Relaxed structures from a DFT study of these cases:
- tetrakis(ethylmethylamido)hafnium adsorbed on a full inhibitor layer of butanethiol (bound by BuSH → C4H9S* + ½ H2; 6.1 per nm²) on bare W(110)
- the reaction Hf(NEtMe)4 → C12H31HfN4* + H* (by C-H scission; Hf(NEtMe)4 = tetrakis(ethylmethylamido)hafnium) at a full inhibitor layer of butanethiol (bound by BuSH → C4H9S* + ½ H2; 6.1 per nm²) on bare W(110)
- the reaction [C4H9S]* + Hf(NEtMe)4 → NEtMe* + [C4H9S]Hf(NEtMe)3 (Hf(NEtMe)4 = tetrakis(ethylmethylamido)hafnium) at a full inhibitor layer of butanethiol (bound by BuSH → C4H9S* + ½ H2; 6.1 per nm²) on bare W(110)
- the reaction Hf(NEtMe)4 → Hf(NEtMe)3* + NEtMe* (Hf(NEtMe)4 = tetrakis(ethylmethylamido)hafnium) at a full inhibitor layer of butanethiol (bound by BuSH → C4H9S* + ½ H2; 6.1 per nm²) on bare W(110)
- tetrakis(ethylmethylamido)hafnium adsorbed on a full inhibitor layer of butanethiol (bound by BuSH → C4H9S* + ½ H2; 6.1 per nm²), less one molecule per cell, on bare W(110)
- the reaction Hf(NEtMe)4 → C12H31HfN4* + H* (by C-H scission; Hf(NEtMe)4 = tetrakis(ethylmethylamido)hafnium) at a full inhibitor layer of butanethiol (bound by BuSH → C4H9S* + ½ H2; 6.1 per nm²), less one molecule per cell, on bare W(110)
- the reaction Hf(NEtMe)4 → Hf(NEtMe)3* + NEtMe* (Hf(NEtMe)4 = tetrakis(ethylmethylamido)hafnium) at a full inhibitor layer of butanethiol (bound by BuSH → C4H9S* + ½ H2; 6.1 per nm²), less one molecule per cell, on bare W(110)
- the reaction [C4H9S]* + Hf(NEtMe)4 → NEtMe* + [C4H9S]Hf(NEtMe)3 (Hf(NEtMe)4 = tetrakis(ethylmethylamido)hafnium) at a full inhibitor layer of butanethiol (bound by BuSH → C4H9S* + ½ H2; 6.1 per nm²), less one molecule per cell, on bare W(110)

They can include metastable forms and reference structures, such as a clean host or a free molecule. Learned potentials proposed many of the starting structures, and made any amorphous part.

A slab (C44H104HfN4S8W84), relaxed in r2SCAN+rVV10 with the first 42 atoms held:
245
Lattice="12.9382 0 0 -5.9863 11.47 0 0 0 35" pbc="T T F"
W 3.862 0.273 6
W 11.586 0.819 6
W 6.373 1.365 6
W 1.159 1.912 6
W 8.883 2.458 6
W 3.669 3.004 6
W -1.545 3.55 6
W 6.179 4.096 6
W 0.965 4.643 6
W 8.69 5.189 6
W 3.476 5.735 6
W -1.738 6.281 6
W 5.986 6.827 6
W 0.772 7.374 6
W 8.497 7.92 6
W 3.283 8.466 6
W -1.931 9.012 6
W 5.793 9.558 6
W 0.579 10.104 6
W -4.635 10.651 6
W 3.09 11.197 6
W 0 0 8.235
W 7.724 0.546 8.235
W 2.51 1.092 8.235
W 10.235 1.639 8.235
W 5.021 2.185 8.235
W -0.193 2.731 8.235
W 7.531 3.277 8.235
W 2.317 3.823 8.235
W 10.042 4.37 8.235
W 4.828 4.916 8.235
W -0.386 5.462 8.235
W 7.338 6.008 8.235
W 2.124 6.554 8.235
W -3.09 7.101 8.235
W 4.635 7.647 8.235
W -0.579 8.193 8.235
W 7.145 8.739 8.235
W 1.931 9.285 8.235
W -3.283 9.832 8.235
W 4.441 10.378 8.235
W -0.772 10.924 8.235
W 3.857 0.274 10.453
W 11.585 0.816 10.487
W 6.378 1.355 10.456
W 1.165 1.913 10.495
W 8.883 2.465 10.465
W 3.683 3.001 10.453
W -1.547 3.557 10.495
W 6.17 4.102 10.459
W 0.958 4.63 10.482
W 8.693 5.185 10.455
W 3.465 5.728 10.497
W -1.747 6.292 10.453
W 5.982 6.826 10.466
W 0.771 7.361 10.497
W 8.485 7.92 10.457
W 3.28 8.46 10.455
W -1.923 9.006 10.459
W 5.8 9.568 10.487
W 0.58 10.1 10.464
W -4.628 10.654 10.465
W 3.096 11.207 10.486
W 7.714 0.553 12.615
W 2.515 1.082 12.623
W 5.019 2.168 12.638
W -0.223 2.682 12.617
W 7.511 3.269 12.641
W 10.03 4.367 12.622
W 4.826 4.927 12.649
W 7.335 5.995 12.648
W 2.164 6.62 12.62
W -3.104 7.09 12.638
W -0.569 8.196 12.647
W 7.157 8.732 12.618
W -3.28 9.811 12.642
W 4.417 10.336 12.628
W -0.784 10.915 12.644
W 4.631 7.625 12.689
W 1.915 9.271 12.686
W 10.208 1.627 12.779
W 2.344 3.8 12.764
W -0.421 5.475 12.765
W 6.956 11.441 12.779
S 0.613 4.061 14.414
S 11.18 0.142 14.522
S 9.05 3.109 14.537
S 4.125 3.44 14.521
S -1.562 6.894 14.52
S 6.38 7.274 14.49
S 0.788 10.657 14.479
S -4.125 11.114 14.539
H 6.634 1.256 15.697
H 8.275 8.101 15.719
H 3.15 9.869 15.717
H 3.759 0.457 15.79
H 5.896 4.507 15.766
H 8.902 5.186 15.754
H -1.461 8.955 15.768
H 4.617 8.966 15.795
C 7.133 0.312 15.939
H 10.515 4.471 15.92
C 7.206 8.131 15.95
H 6.881 9.173 15.938
C 2.684 0.501 15.993
H 8.211 0.487 15.958
H 2.373 1.548 15.961
C 9.444 4.259 15.965
C 4.833 4.374 15.986
H 4.351 5.356 15.981
C -1.07 7.956 15.985
H 0.022 7.999 15.973
C 0.802 4.358 16.237
C 4.057 9.747 16.318
C 4.842 11.037 16.291
H 1.88 4.413 16.404
H 0.366 5.345 16.409
H 10.295 0.403 16.752
H 0.567 2.302 16.813
H -0.924 3.211 16.801
H 5.828 10.956 16.76
H 2.027 8.113 16.858
C 0.138 3.278 17.064
H -0.452 11.026 17.148
H 5.069 2.623 17.204
H 7.24 6.395 17.204
H 3.46 7.154 17.167
H -2.715 7.339 17.215
C 6.857 7.422 17.242
H -3.356 10.235 17.249
C 0.637 11.142 17.211
H 7.949 3.421 17.254
C 4.595 3.61 17.273
C 9.03 3.611 17.27
H 5.768 7.333 17.332
C -1.621 7.379 17.273
H 1.041 10.128 17.296
H -4.794 11.23 17.349
C -3.698 11.278 17.281
H 9.506 2.625 17.36
H 3.523 3.417 17.402
H -1.29 6.34 17.388
C 2.845 7.965 17.569
C 3.663 9.247 17.705
H 3.082 10.012 18.233
H 4.553 9.069 18.322
H 3.923 0.599 18.442
H 6.536 1.46 18.411
H 6.2 4.52 18.38
H 8.982 5.465 18.365
H 8.49 8.258 18.372
H -1.535 9.218 18.383
C 2.835 0.496 18.528
C 6.987 0.462 18.463
H 8.071 0.629 18.481
C 5.122 4.362 18.492
C 9.394 4.457 18.486
H 10.481 4.585 18.519
H 4.678 5.364 18.51
H 2.422 7.634 18.518
C 7.406 8.134 18.475
C -1.189 8.185 18.494
H -0.094 8.239 18.518
H 6.995 9.15 18.516
H 2.445 1.519 18.573
C 0.28 3.536 18.562
H 1.343 3.606 18.825
H -0.153 4.513 18.807
H 11.481 2.379 19.132
H 0.049 1.469 19.174
C -0.395 2.446 19.382
H -0.512 11.024 19.732
C 0.564 11.223 19.737
H 5.287 2.654 19.831
C 4.834 3.649 19.808
H 7.817 3.753 19.803
C 8.907 3.846 19.792
H 7.503 6.383 19.757
C 7.085 7.393 19.767
H -2.793 7.546 19.817
C -1.701 7.605 19.806
H -3.078 10.216 19.814
H 1.072 10.258 19.842
C -3.505 11.223 19.811
H 9.319 2.843 19.93
H 6.005 7.299 19.903
H -4.588 11.115 19.919
H 4.418 11.462 19.873
H 3.758 3.521 19.958
H -1.316 6.594 19.967
H 3.505 6.333 20.206
H -0.314 2.63 20.455
H 3.607 8.082 20.479
H 6.773 0.338 20.63
H 7.487 7.914 20.639
H 2.854 0.276 20.695
H 8.964 0.578 20.717
H 5.224 4.213 20.658
H 9.199 4.448 20.655
H 1.241 7.156 20.69
H -1.389 8.218 20.655
H 5.672 9.66 20.805
C 9.99 0.24 20.865
C 3.383 7.122 20.951
H 10.566 1.095 21.248
C 1.974 7.107 21.514
H 4.116 6.955 21.745
N 4.031 10.563 21.747
H 7.777 2.217 21.806
C 5.349 9.95 21.819
H 12.585 0.264 21.889
H 1.799 6.136 22.007
H 5.295 0.625 22.414
H 5.273 9.013 22.387
N 1.75 8.173 22.467
H 7.373 10.282 22.517
C 6.424 10.821 22.462
H 6.321 2.599 22.73
C 7.389 2.393 22.81
H -0.321 7.801 22.816
H -0.636 10.383 22.809
Hf 2.562 9.955 23.032
C -0.3 11.368 23.138
H 7.869 3.29 23.207
N 1.143 11.398 23.234
C 0.634 7.888 23.354
H 6.125 11.101 23.475
C 7.661 1.196 23.717
H 8.753 1.091 23.836
H 0.787 6.955 23.917
H 5.211 0.114 24.107
H 0.507 8.689 24.098
H 4.134 7.732 24.224
H 7.272 1.413 24.726
N 3.422 9.601 24.856
C 4.228 8.416 25.074
H 5.299 8.633 25.2
H 10.863 0.407 25.534
H 2.514 11.162 25.888
H 3.897 7.866 25.969
C 3.33 10.447 26.033
C 4.608 11.216 26.361
H 5.447 10.541 26.539
H 3.046 9.834 26.905
H 10.462 0.355 27.258

A slab (C44H104HfN4S8W84), relaxed in r2SCAN+rVV10 with the first 42 atoms held:
245
Lattice="12.9382 0 0 -5.9863 11.47 0 0 0 35" pbc="T T F"
W 3.862 0.273 6
W 11.586 0.819 6
W 6.373 1.365 6
W 1.159 1.912 6
W 8.883 2.458 6
W 3.669 3.004 6
W -1.545 3.55 6
W 6.179 4.096 6
W 0.965 4.643 6
W 8.69 5.189 6
W 3.476 5.735 6
W -1.738 6.281 6
W 5.986 6.827 6
W 0.772 7.374 6
W 8.497 7.92 6
W 3.283 8.466 6
W -1.931 9.012 6
W 5.793 9.558 6
W 0.579 10.104 6
W -4.635 10.651 6
W 3.09 11.197 6
W 0 0 8.235
W 7.724 0.546 8.235
W 2.51 1.092 8.235
W 10.235 1.639 8.235
W 5.021 2.185 8.235
W -0.193 2.731 8.235
W 7.531 3.277 8.235
W 2.317 3.823 8.235
W 10.042 4.37 8.235
W 4.828 4.916 8.235
W -0.386 5.462 8.235
W 7.338 6.008 8.235
W 2.124 6.554 8.235
W -3.09 7.101 8.235
W 4.635 7.647 8.235
W -0.579 8.193 8.235
W 7.145 8.739 8.235
W 1.931 9.285 8.235
W -3.283 9.832 8.235
W 4.441 10.378 8.235
W -0.772 10.924 8.235
W 8.877 2.462 10.448
W 8.691 5.184 10.446
W 8.483 7.921 10.447
W -4.613 10.65 10.438
W 3.862 0.275 10.467
W 11.59 0.813 10.456
W 6.374 1.355 10.455
W 1.161 1.921 10.463
W 3.677 3.006 10.471
W -1.544 3.555 10.491
W 6.165 4.093 10.458
W 0.98 4.662 10.515
W 3.464 5.741 10.495
W -1.739 6.295 10.452
W 5.968 6.815 10.475
W 0.77 7.364 10.514
W 3.264 8.437 10.492
W -1.93 9.01 10.459
W 5.792 9.558 10.465
W 0.579 10.093 10.48
W 3.096 11.203 10.479
W 7.71 0.548 12.612
W -0.201 2.697 12.633
W 7.518 3.265 12.62
W 10.029 4.386 12.616
W 7.336 5.992 12.637
W -3.101 7.088 12.617
W -0.614 8.194 12.648
W 7.167 8.747 12.595
W 4.415 10.345 12.614
W -5.973 11.469 12.6
W 2.511 1.082 12.667
W 10.21 1.657 12.737
W 5.014 2.19 12.675
W 2.312 3.812 12.653
W 4.816 4.904 12.679
W -0.412 5.437 12.74
W 4.644 7.616 12.687
W 1.914 9.278 12.708
W -3.292 9.833 12.658
W -0.755 10.932 12.658
W 2.212 6.611 12.985
H 1.059 7.973 13.786
S 11.359 0.237 14.363
S 9.069 3.079 14.496
S 0.623 4.032 14.46
S -1.605 6.941 14.506
S 6.434 7.276 14.485
S 0.87 10.689 14.531
S 4.491 3.493 14.691
S -3.748 11.14 14.686
C 2.584 6.536 15.309
H 2.993 5.524 15.361
H 3.435 7.207 15.48
H 8.511 0.589 15.635
H 8.446 7.936 15.596
H 6.904 1.313 15.703
H 6.711 3.747 15.682
H -2.368 4.652 15.661
H 8.861 5.116 15.75
H -2.216 8.812 15.828
H 7.195 9.161 15.84
H -1.576 10.964 15.801
C 7.462 0.388 15.862
C 9.563 4.284 15.859
C 7.399 8.089 15.873
C 3.481 0.016 16.038
H 3.675 1.09 16.02
H -0.929 3.025 16.011
C 5.695 3.927 16.039
C -1.479 8.029 16.01
H -0.484 8.474 16.037
H 4.946 9.236 15.952
C 0.078 3.421 16.143
H 0.611 6.263 16.141
H 3.525 10.21 16.148
H 0.884 1.438 16.182
H 5.571 5.001 16.203
C 5.356 11.33 16.156
H 2.072 2.696 16.326
C 1.55 6.737 16.45
H 6.412 11.213 16.409
H 1.334 7.809 16.538
C 4.555 10.1 16.497
H 10.96 0.754 16.653
C 1.072 2.402 16.662
H 0.052 4.315 16.774
H -2.826 6.83 17.143
H 5.679 2.098 17.172
H 10.145 2.725 17.207
H 8.439 3.086 17.19
C 9.425 3.551 17.172
H 2.676 4.381 17.162
H -1.156 6.303 17.24
H 7.317 6.413 17.214
C -1.797 7.192 17.227
C 7.036 7.474 17.205
C 5.346 3.134 17.286
H 5.95 7.497 17.337
H -3.297 9.952 17.305
H 1.706 10.284 17.308
C -3.126 11.031 17.346
C 1.31 11.302 17.265
H 4.258 3.075 17.387
H -4.124 11.466 17.437
H 3.899 5.607 17.496
H 0.248 11.232 17.513
C 2.918 5.226 17.815
N 1.88 6.24 17.846
H 4.028 7.77 17.84
H 9.045 0.883 17.918
C 4.594 9.852 17.997
H 2.687 8.84 18.119
H 7.555 1.722 18.214
C 1.058 2.284 18.189
H -0.042 0.417 18.33
C 8.018 0.737 18.262
H -4.148 8.09 18.274
H 7.519 9.271 18.287
H 5.626 9.677 18.309
C 9.606 4.429 18.4
H -2.345 4.89 18.365
H 8.889 5.257 18.355
C 7.709 8.195 18.366
C 3.733 8.669 18.381
H -2.09 8.941 18.413
H 2.011 1.865 18.52
H 11.882 1.851 18.484
H 7.003 3.839 18.467
C -1.608 7.971 18.517
H 4.275 10.751 18.53
H 3.908 0.987 18.563
H 1.02 3.285 18.623
C 5.921 3.727 18.564
H -0.54 8.18 18.638
H -1.351 10.873 18.564
C -2.315 11.39 18.588
C -0.078 1.429 18.734
H 5.533 4.742 18.696
H 3.074 4.769 18.814
H 3.799 8.452 19.446
H -0.614 4.517 19.506
H -3.181 6.961 19.616
C 8.034 0.278 19.708
H 5.949 1.855 19.654
C 9.442 3.681 19.714
C 7.234 7.683 19.714
H 1.136 9.308 19.726
H -0.028 1.336 19.82
C 5.588 2.875 19.78
H 10.168 2.868 19.799
H 8.448 3.243 19.806
H 7.446 6.616 19.83
C -2.149 7.277 19.756
H 6.153 7.808 19.806
H 2.611 10.824 19.834
H 4.506 2.811 19.922
H -3.256 9.979 19.947
C -3.035 11.048 19.887
H 2.002 0.112 19.965
H -1.566 6.397 20.013
Hf 1.757 6.389 19.967
H 7.024 0.104 20.082
H 8.495 1.035 20.346
C -0.329 4.228 20.521
H 7.709 8.21 20.545
H -0.403 3.14 20.573
H 9.589 4.35 20.565
H 5.382 5.823 20.63
H -2.122 7.943 20.618
H -0.396 9.539 20.566
H 6.025 3.276 20.696
C 0.622 9.128 20.674
H 4.074 4.667 20.822
H -2.433 11.314 20.759
N 0.992 4.716 20.853
N 0.612 7.726 20.986
N 3.475 6.63 21.085
H -1.088 4.628 21.212
C 4.486 5.595 21.228
H 2.724 2.612 21.296
H 1.135 9.732 21.437
H 4.825 8.224 21.483
H 3.108 8.641 21.574
H 1.11 2.038 21.716
C 3.832 7.851 21.782
C 1.916 2.707 22.024
C 1.451 4.158 22.118
H -0.421 6.426 22.255
C -0.051 7.454 22.257
H -0.933 8.104 22.352
H 2.27 4.773 22.49
H 5.568 4.436 22.696
C 4.943 5.33 22.663
H 0.644 4.231 22.867
H 3.854 7.725 22.872
H 2.282 2.355 22.991
H 5.537 6.158 23.053
H 4.099 5.177 23.338
H 1.679 6.955 23.455
C 0.843 7.655 23.478
H 1.251 8.667 23.516
H 0.276 7.488 24.396

A slab (C44H104HfN4S8W84), relaxed in r2SCAN+rVV10 with the first 42 atoms held:
245
Lattice="12.9382 0 0 -5.9863 11.47 0 0 0 35" pbc="T T F"
W 3.862 0.273 6
W 11.586 0.819 6
W 6.373 1.365 6
W 1.159 1.912 6
W 8.883 2.458 6
W 3.669 3.004 6
W -1.545 3.55 6
W 6.179 4.096 6
W 0.965 4.643 6
W 8.69 5.189 6
W 3.476 5.735 6
W -1.738 6.281 6
W 5.986 6.827 6
W 0.772 7.374 6
W 8.497 7.92 6
W 3.283 8.466 6
W -1.931 9.012 6
W 5.793 9.558 6
W 0.579 10.104 6
W -4.635 10.651 6
W 3.09 11.197 6
W 0 0 8.235
W 7.724 0.546 8.235
W 2.51 1.092 8.235
W 10.235 1.639 8.235
W 5.021 2.185 8.235
W -0.193 2.731 8.235
W 7.531 3.277 8.235
W 2.317 3.823 8.235
W 10.042 4.37 8.235
W 4.828 4.916 8.235
W -0.386 5.462 8.235
W 7.338 6.008 8.235
W 2.124 6.554 8.235
W -3.09 7.101 8.235
W 4.635 7.647 8.235
W -0.579 8.193 8.235
W 7.145 8.739 8.235
W 1.931 9.285 8.235
W -3.283 9.832 8.235
W 4.441 10.378 8.235
W -0.772 10.924 8.235
W 8.877 2.462 10.447
W 8.69 5.184 10.447
W 8.483 7.921 10.447
W -4.612 10.65 10.438
W 3.863 0.274 10.467
W 11.59 0.813 10.456
W 6.375 1.355 10.455
W 1.162 1.921 10.464
W 3.678 3.005 10.47
W -1.546 3.554 10.49
W 6.164 4.093 10.457
W 0.979 4.663 10.517
W 3.465 5.739 10.496
W -1.739 6.295 10.452
W 5.969 6.815 10.476
W 0.77 7.364 10.513
W 3.265 8.437 10.493
W -1.93 9.008 10.459
W 5.792 9.558 10.466
W 0.58 10.092 10.48
W 3.097 11.203 10.479
W 0.016 0 12.6
W 7.711 0.548 12.612
W -0.201 2.693 12.637
W 7.519 3.265 12.619
W 10.03 4.386 12.618
W 7.334 5.991 12.638
W -3.102 7.089 12.618
W -0.615 8.192 12.65
W 7.168 8.747 12.598
W 4.415 10.345 12.616
W 2.513 1.083 12.668
W 10.21 1.659 12.734
W 5.015 2.188 12.674
W 2.313 3.81 12.656
W 4.817 4.902 12.677
W -0.412 5.436 12.731
W 4.645 7.616 12.688
W 1.916 9.277 12.708
W -3.292 9.832 12.659
W -0.755 10.929 12.657
W 2.216 6.612 12.988
H 1.059 7.972 13.786
S 11.362 0.247 14.361
S 9.067 3.075 14.496
S 0.626 4.041 14.458
S -1.605 6.94 14.509
S 6.436 7.28 14.487
S 0.87 10.687 14.53
S 4.487 3.485 14.69
S -3.746 11.14 14.686
C 2.591 6.54 15.31
H 3.007 5.532 15.364
H 3.437 7.219 15.475
H 8.508 0.593 15.631
H 8.445 7.953 15.597
H 6.898 1.308 15.706
H 6.707 3.762 15.671
H -2.362 4.647 15.652
H 8.868 5.113 15.75
H -2.214 8.816 15.832
H -1.573 10.966 15.8
C 7.46 0.386 15.862
C 9.569 4.28 15.856
C 7.397 8.09 15.879
H 7.181 9.161 15.856
H 4.936 9.259 15.925
C 3.484 0.016 16.038
H 3.677 1.091 16.021
H -0.927 3.008 15.99
C 5.691 3.933 16.035
C -1.475 8.033 16.01
H -0.481 8.479 16.032
C 0.075 3.413 16.134
H 0.619 6.258 16.141
H 0.897 1.438 16.177
H 5.559 5.006 16.196
H 3.523 10.236 16.159
C 5.359 11.346 16.155
H 2.076 2.704 16.322
H 6.415 11.227 16.408
C 1.556 6.736 16.45
H 1.336 7.807 16.539
C 4.557 10.117 16.49
H 10.965 0.771 16.651
C 1.077 2.403 16.656
H 0.032 4.304 16.769
H -2.814 6.827 17.146
H 5.694 2.103 17.168
H 10.159 2.723 17.204
H 8.452 3.081 17.192
C 9.437 3.548 17.17
H 2.681 4.381 17.157
H -1.141 6.309 17.239
H 7.335 6.402 17.204
C -1.786 7.195 17.228
C 7.048 7.461 17.209
C 5.357 3.138 17.284
H -3.288 9.95 17.307
H 1.706 10.275 17.301
C -3.121 11.03 17.347
C 1.317 11.297 17.265
H 4.269 3.074 17.393
H 5.963 7.477 17.352
H -4.119 11.463 17.439
H 3.906 5.603 17.501
H 0.256 11.234 17.523
H 3.978 7.791 17.698
C 2.923 5.223 17.815
N 1.887 6.239 17.846
H 9.067 0.859 17.906
C 4.621 9.833 17.982
H 7.587 1.714 18.213
C 1.063 2.288 18.183
H 2.7 8.86 18.189
H -0.035 0.419 18.329
C 8.041 0.724 18.258
H -4.129 8.069 18.268
C 3.759 8.643 18.342
H 7.542 9.252 18.298
H 5.657 9.643 18.268
C 9.621 4.427 18.397
H -2.329 4.887 18.361
H 8.905 5.255 18.352
C 7.73 8.176 18.368
H -2.084 8.939 18.42
H 2.017 1.873 18.515
H 11.888 1.852 18.483
H 7.018 3.849 18.456
C -1.597 7.972 18.52
H 4.318 10.718 18.548
H 3.912 0.99 18.561
H 1.022 3.29 18.615
C 5.936 3.734 18.559
H -0.531 8.185 18.638
H -1.346 10.876 18.566
C -2.31 11.392 18.588
C -0.071 1.432 18.731
H 5.546 4.748 18.691
H 3.074 4.761 18.813
H 3.906 8.325 19.373
H -0.604 4.519 19.515
H 5.979 1.863 19.65
H -3.165 6.955 19.621
C 8.063 0.265 19.704
C 9.458 3.681 19.713
C 7.263 7.658 19.717
H 1.124 9.314 19.728
H -0.019 1.341 19.817
C 5.612 2.882 19.776
H 10.181 2.866 19.796
H 8.462 3.247 19.809
H 7.472 6.589 19.826
C -2.133 7.272 19.758
H 6.184 7.787 19.817
H 2.629 10.804 19.825
H 4.53 2.812 19.921
C -3.029 11.053 19.888
H 2.006 0.114 19.964
H -1.547 6.392 20.009
Hf 1.766 6.389 19.966
H -3.248 9.984 19.952
H 7.054 0.106 20.087
H 8.54 1.016 20.337
C -0.315 4.228 20.529
H 7.747 8.178 20.547
H -0.39 3.139 20.578
H 9.611 4.35 20.562
H 5.392 5.821 20.624
H -2.104 7.934 20.623
H -0.4 9.533 20.585
H 6.048 3.286 20.692
C 0.622 9.128 20.68
H 4.084 4.669 20.834
H -2.428 11.323 20.76
N 1.007 4.715 20.855
N 0.622 7.725 20.989
N 3.489 6.637 21.074
H -1.071 4.628 21.223
C 4.498 5.602 21.227
H 2.736 2.603 21.285
H 1.139 9.732 21.44
H 4.846 8.23 21.451
H 3.133 8.661 21.516
H 1.121 2.036 21.711
C 3.848 7.87 21.749
C 1.931 2.7 22.017
C 1.473 4.153 22.116
H -0.397 6.417 22.262
C -0.031 7.447 22.263
H -0.916 8.093 22.365
H 2.298 4.764 22.483
H 5.584 4.463 22.707
C 4.959 5.357 22.664
H 3.859 7.766 22.841
H 0.672 4.228 22.871
H 2.3 2.345 22.982
H 5.553 6.19 23.042
H 4.115 5.212 23.343
H 1.71 6.953 23.447
C 0.871 7.65 23.477
H 1.275 8.663 23.513
H 0.312 7.48 24.4
